DFT results

| formula | system | theory | remark | result |
|---|---|---|---|---|
| α-Al2O3 | tellurium atom occupying an oxygen lattice site (Te_O), net spin 1 μB at charge +5 and 0 μB at charge +4, in a metastable form at charge +4 | DFT (r2SCAN) | it has rearranged away from the named sites; an unsure charge correction; such values missed their lab check | emission linewidth at 0 K for electron capture by the +5 charge state 0.62 eV |
| beta-Ga2O3 | complex formed by a calcium atom occupying a gallium lattice site and the oxygen vacancy (Ca_Ga–V_O), on the O site with 3 Ga neighbours at a mean 1.91 Å and the Ga site with 6 O neighbours at a mean 2.00 Å, net spin 1 μB at charge 0 and 0 μB at charge -1, in a metastable form at charge -1 | DFT (r2SCAN) | one charge is never the lowest (negative U); the host also self-traps holes; such values missed their lab check | emission linewidth at 0 K for hole capture by the -1 charge state 0.50 eV |